Simulation summary

Ti₂FeH₂ [I4/mmm, No. 139]
functional: GGA-PBEsol
mean atomic volume: 9.2 Å³ per atom

GaAl2N3 [P63mc], at 12 GPa
functional: GGA-PBEsol
mean atomic volume: 10.2 Å³ per atom

Ti₂TaNbGe₂ [P4̄m2, No. 115]
functional: HSE
mean atomic volume: 16.9 Å³ per atom

Ni₂GaZn [P6₃/mmc, No. 194]
functional: GGA-PBEsol
mean atomic volume: 12.6 Å³ per atom

ScTiZr6Cu4 [I4mm]
functional: HSE
mean atomic volume: 18.9 Å³ per atom

ZrSn [P4/mmm, No. 123]
functional: PET-OMAD-S (machine-learned potential)
mean atomic volume: 21.5 Å³ per atom

CdHg₂ZnTe₄ [Pmm2, No. 25]
functional: mBEEF
mean atomic volume: 33.2 Å³ per atom

HfZr₃CN₃ [Pmm2, No. 25]
functional: r²SCAN
mean atomic volume: 12.2 Å³ per atom